{"formula": "AlB₇Sb₈", "sg": "Imm2, no. 44", "xc": "DFT (PBEsol)", "energy of mixing from AlSb and BSb in the P42/mnm structure [meV/atom]": 101.9}
{"formula": "HgAs₂ (112̄0)", "sg": "P3̄m1, no. 164", "case": "7.4 Å slab", "xc": "vdW-DF3-opt2", "remark": "doubtful: it includes the strain energy of another functional's geometry", "surface energy [J/m2]": 0.36}
{"formula": "MgZnIn (112̄0)", "sg": "P6̄m2, no. 187", "case": "11.6 Å slab", "xc": "r2SCAN meta-GGA", "work function [eV]": 4.17}
{"formula": "TaRuRhGa", "sg": "I4̄m2, no. 119", "case": "zinc atom occupying a gallium lattice site, on 1 of 8 sublattice sites", "xc": "BEEF-vdW", "density of states within about 0.4 eV of the Fermi level [states/eV per atom]": 0.345}